formula  symmetry  method  formation energy per H atom by the RPA [eV]
BGa2H12Li3  #5  derived from the RPA on formation and cohesion (on PBEsol's orbitals)  -0.27